DFT results

## HfAu5 in C2/m, (100) surface, 17.6 Å film
r2SCAN meta-GGA results
surface formation energy: 1.1 J/m2

## Ni9Ag2AuC3 (nickel silver gold carbide) in P-3m1
DFT (PBEsol) results
density: 9.977 g cm⁻³
mean nearest-neighbor separation: 2.047 Å
cell parameter a: 5.351 Å
c lattice constant: 6.557 Å
average bond length from Au to its 12 closest atoms: 2.672 Å
average bond length from Ag to its 12 closest atoms: 2.678 Å

## intermetallic Pd5Zn in P-62m, (10-10) surface plane, 8.2 Å slab
DFT-LDA results
calculated E_gap: 0.0 eV

## BSF in P21/m, neutral vacancy on the F sublattice (V_{F}), supercell of 24 atoms
DD-r2SCANH results
remark: doubtful
calculated widest DOS gap near the Fermi level EF: 3.696 eV

## SrFe2P4 (strontium iron phosphide) in I4/mmm
PBEsol+DMFT results
max. long-lived d moment (PM state): 0.209 μB
largest equal-time local magnetic moment of any d shell: 1.655 μB

## YIr2P2 in P4/nmm, (100) surface, 6.1 Å film
TASK results
calculated E_gap: 0.0 eV

## intermetallic WAl5 in P6322
SCAN results
density of states N(E) averaged over approximately EF ± 0.4 eV: 0.172 states/eV per atom

## TiMnRhGe in F-43m, (110) surface, 8.4 Å film
BEEF-vdW results
remark: doubtful: it includes the strain energy of another functional's geometry
surface formation energy: 1.9 J/m2